r2SCANh predicts that Li7Nb7WO24 in R3 has an enthalpy of formation of -2.71 eV per atom.

r2SCAN predicts that Ta3WSe2 in P4mm, no. 99 has an enthalpy of formation of -0.45 eV per atom.

PBEsol predicts that CaC7 in Cmmm, no. 65 has an enthalpy of formation of -0.07 eV per atom.

optB86b-vdW predicts that ordered Cs0.5Na3.5Br in P4/mmm, no. 123 has an enthalpy of formation of -0.64 eV per atom.

r2SCAN+rVV10 gives ordered Cs0.5K0.5ZnAs in P-3m1, no. 164 an enthalpy of formation of -0.58 eV per atom.

PBEsol predicts that Hf3CN in R3m has an enthalpy of formation of -1.21 eV per atom.

r2SCAN gives NaLaSn2(P2S6)2 in P1 an enthalpy of formation of -0.78 eV per atom.

r2SCAN predicts that Sc6As5Se in C2/m, no. 12 has an enthalpy of formation of -1.67 eV per atom.

r2SCAN+rVV10 predicts that InSn3As in P-42m, no. 111 has an enthalpy of formation of -0.11 eV per atom.

r2SCAN predicts that SrErS2 in R-3m has an enthalpy of formation of -2.32 eV per atom.

r2SCAN+U gives ZrTi2O3 in P-62m, no. 189 an enthalpy of formation of -2.72 eV per atom.

r2SCAN predicts that In7SnO12 in Pa-3, no. 205 has an enthalpy of formation of -1.81 eV per atom.

r2SCAN gives CaSn5 in P-3m1, no. 164 an enthalpy of formation of -0.14 eV per atom.

vdW-DF3-opt2 gives TlY4InTe8 in R-3m an enthalpy of formation of -1.04 eV per atom.

r2SCAN gives Lu6Th2V5Re3B32 in Pm, no. 6 an enthalpy of formation of -0.73 eV per atom.

r2SCAN predicts that SrAg6Al4Ge2O12 in Cm, no. 8 has an enthalpy of formation of -2.00 eV per atom.

r2SCAN+D3 predicts that Li2H in R-3m, no. 166 has an enthalpy of formation of -0.29 eV per atom.

r2SCAN gives Ba3Al2ThO8 in P21/c, no. 14 an enthalpy of formation of -3.34 eV per atom.

r2SCAN gives GaO in Pbca, no. 61 an enthalpy of formation of -1.77 eV per atom.

r2SCAN+rVV10 predicts that MgP4 in C2/c, no. 15 has an enthalpy of formation of -0.40 eV per atom.

HSE06 gives Nb3O7F in Pmmn an enthalpy of formation of -2.82 eV per atom.

r2SCAN+U gives Mn4Rh3O14 in P42/mnm, no. 136 an enthalpy of formation of -1.47 eV per atom.

r2SCAN+U gives Rb3CuO2 in P41212, no. 92 an enthalpy of formation of -1.18 eV per atom.

r2SCAN predicts that ScTe2 in P-3m1, no. 164 has an enthalpy of formation of -1.04 eV per atom.